Pt2CuAl (space group No. 119), in the Ag2CuAl lattice | GGA-PBEsol | mean distance to the nearest neighbour 2.725 Å | mean distance from the Pt site to its 12 nearest neighbours 2.757 Å
LaAu (space group Cmcm), +4.5% shear strain between [100] and [001] | r²SCAN | mean distance to the nearest neighbour 3.105 Å | shortest distance from Au to its first shell of neighbours 3.105 Å | longest distance from Au to its first shell of neighbours 3.246 Å
ordered Cd0.75Zn0.25Se (space group No. 6), under uniaxial strain of +2.4% in the [100] direction, other dimensions fixed | r²SCAN | mean distance to the nearest neighbour 2.578 Å | shortest distance from Zn to its first shell of neighbours 2.485 Å | longest distance from Zn to its first shell of neighbours 2.533 Å
ordered Ge0.9Si0.1 (space group No. 160), under uniaxial strain of +2% in the [11-20] direction, other dimensions fixed | LDA | mean distance to the nearest neighbour 2.423 Å | shortest distance from Si to its first shell of neighbours 2.388 Å | longest distance from Si to its first shell of neighbours 2.433 Å
NbTi3O8 (space group C2/m), +2.4% biaxial strain in the (100) plane, other dimensions held | r²SCAN | mean distance to the nearest neighbour 2.004 Å | shortest distance from Nb to its first shell of neighbours 2.012 Å | longest distance from Nb to its first shell of neighbours 2.037 Å
Al3As2Sb (space group No. 119), under uniaxial strain of +1.5% in the [001] direction, other dimensions fixed | r²SCAN | mean distance to the nearest neighbour 2.522 Å | shortest distance from Sb to its first shell of neighbours 2.636 Å | longest distance from Sb to its first shell of neighbours 2.636 Å
Sc2GaN3 (space group No. 156), in the In2GaN3 lattice | GGA-PBEsol | mean distance to the nearest neighbour 2.057 Å | mean distance from the Sc site to its 4 nearest neighbours 2.114 Å
MnSTe (space group No. 187), in the ReSTe lattice | rev-vdW-DF2 | mean distance to the nearest neighbour 2.474 Å | mean distance from the Mn site to its 6 nearest neighbours 2.474 Å
AlAsO4 (aluminium arsenate) (space group No. 82) | GGA-PBE (remark: doubtful) | mean distance to the nearest neighbour 1.707 Å
InNaO (space group No. 111), in the InAgO lattice | GGA-PBEsol | mean distance to the nearest neighbour 2.128 Å | mean distance from the Na site to its 2 nearest neighbours 2.091 Å
wurtzite mercuric telluride, (11-20) in-plane biaxial strain of +1.5%, no out-of-plane cell relaxation | LDA | mean distance to the nearest neighbour 2.820 Å | shortest distance from Hg to its first shell of neighbours 2.820 Å | longest distance from Hg to its first shell of neighbours 2.832 Å
Ga3AsSb2 (space group No. 44), under uniaxial strain of -2.4% in the [100] direction, other dimensions fixed | GGA-PBE | mean distance to the nearest neighbour 2.542 Å | shortest distance from Ga to its first shell of neighbours 2.485 Å | longest distance from Ga to its first shell of neighbours 2.677 Å
Mg4CdZnO6 (space group No. 164), under uniaxial strain of +2% in the [11-20] direction, other dimensions fixed | GGA-PBEsol | mean distance to the nearest neighbour 2.133 Å | shortest distance from O to its first shell of neighbours 2.103 Å | longest distance from O to its first shell of neighbours 2.334 Å
LaBiGa2O6 (space group No. 121), in the LaBiAl2O6 lattice | GGA-PBE | mean distance to the nearest neighbour 2.033 Å | mean distance from the Ga site to its 6 nearest neighbours 1.939 Å
NbZrAlN3 (space group I4mm), on the lattice of NbZrCrN3 | GGA-PBE | mean distance to the nearest neighbour 2.087 Å | mean distance from the Al site to its 6 nearest neighbours 2.139 Å
SrTi2B2O7 (space group R32), +3% uniaxial strain along [11-20], other dimensions held | GGA-PBEsol | mean distance to the nearest neighbour 1.592 Å | shortest distance from Ti to its first shell of neighbours 1.820 Å | longest distance from Ti to its first shell of neighbours 1.963 Å
In2GaAs3 (space group P3m1), +4.5% biaxial strain in the (0001) plane, other dimensions held | GGA-PBEsol | mean distance to the nearest neighbour 2.606 Å | shortest distance from In to its first shell of neighbours 2.671 Å | longest distance from In to its first shell of neighbours 2.687 Å
ordered Ba0.5Sr0.5ZrO3 (space group No. 38), under uniaxial strain of +2.4% in the [001] direction, other dimensions fixed | GGA-PBEsol | mean distance to the nearest neighbour 2.197 Å | shortest distance from Zr to its first shell of neighbours 2.057 Å | longest distance from Zr to its first shell of neighbours 2.159 Å
TiWMo2Se6Te2 (space group No. 8), (100) in-plane biaxial strain of +1%, no out-of-plane cell relaxation | PBE+D3(BJ) | mean distance to the nearest neighbour 2.567 Å | shortest distance from W to its first shell of neighbours 2.537 Å | longest distance from W to its first shell of neighbours 2.737 Å
ScAl2 (space group No. 227), in the ScCo2 lattice | GGA-PBEsol | mean distance to the nearest neighbour 2.533 Å | mean distance from the Al site to its 6 nearest neighbours 2.395 Å
Pb3Sn3S5Se (space group No. 8), (001) in-plane biaxial strain of -4.5%, no out-of-plane cell relaxation | GGA-PBEsol (remark: doubtful: the cells may differ in a second way, such as a distortion that only some of them made, so their differences needn't come from the stated change) | mean distance to the nearest neighbour 2.775 Å | shortest distance from Sn to its first shell of neighbours 2.732 Å | longest distance from Sn to its first shell of neighbours 3.130 Å
LaYTi2O6 (space group No. 156), in the LaYSc2O6 lattice | GGA-PBEsol | mean distance to the nearest neighbour 2.165 Å | mean distance from the Ti site to its 4 nearest neighbours 2.084 Å
ZrSe3 (zirconium triselenide) (space group No. 11), under uniaxial strain of +1.5% in the [100] direction, other dimensions fixed | r²SCAN+D3(BJ) | mean distance to the nearest neighbour 2.538 Å | shortest distance from Se to its first shell of neighbours 2.346 Å | longest distance from Se to its first shell of neighbours 2.915 Å
V2NbN3 (space group P-3m1), on the lattice of Hf2NbN3 | GGA-PBEsol | mean distance to the nearest neighbour 2.202 Å | mean distance from the V site to its 6 nearest neighbours 2.209 Å
Ni3Cu3Sn2 (space group No. 25), under uniaxial strain of +1% in the [001] direction, other dimensions fixed | GGA-PBEsol | mean distance to the nearest neighbour 2.577 Å | shortest distance from Ni to its first shell of neighbours 2.542 Å | longest distance from Ni to its first shell of neighbours 2.806 Å
PTaF8 (space group No. 65), in the AsTaF8 lattice | PBE+D3(BJ) | mean distance to the nearest neighbour 1.846 Å | mean distance from the P site to its 2 nearest neighbours 1.656 Å
CsCdCl3 (caesium cadmium chloride) (space group No. 221), in the CsCdBr3 lattice | r²SCAN | mean distance to the nearest neighbour 3.004 Å | mean distance from the Cl site to its 2 nearest neighbours 2.775 Å
ordered In0.5Al0.5Sb (space group No. 156), under uniaxial strain of +1.5% in the [11-20] direction, other dimensions fixed | r²SCAN | mean distance to the nearest neighbour 2.728 Å | shortest distance from Sb to its first shell of neighbours 2.688 Å | longest distance from Sb to its first shell of neighbours 2.849 Å
Pb2SnTiO6 (space group No. 25), +2.25% shear deformation between [100] and [001] | GGA-PBE | mean distance to the nearest neighbour 2.039 Å | shortest distance from Ti to its first shell of neighbours 1.736 Å | longest distance from Ti to its first shell of neighbours 1.736 Å
NbVMoO8 (space group No. 8), under uniaxial strain of +2% in the [001] direction, other dimensions fixed | r²SCAN | mean distance to the nearest neighbour 1.777 Å | shortest distance from V to its first shell of neighbours 1.604 Å | longest distance from V to its first shell of neighbours 1.729 Å
AuIn2 (space group No. 225) | GGA-PBEsol | mean distance to the nearest neighbour 2.824 Å | lattice constant a 6.523 Å | mean distance from the In site to its 4 nearest neighbours 2.824 Å [observed: a = 6.51 Å (CaF2 type)]
AgCu2Al3 (space group P2/m), +2.25% shear strain between [100] and [010] | r²SCAN | mean distance to the nearest neighbour 2.597 Å | shortest distance from Ag to its first shell of neighbours 2.625 Å | longest distance from Ag to its first shell of neighbours 2.843 Å